hcp Y in P6_3/mmc, +0.75% [11-20] uniaxial strain
functional: LDA (VWN)
density of states within about 0.2 eV of the Fermi level: 2.014 states/eV per atom
mean Fermi velocity: 2.550 10⁵ m/s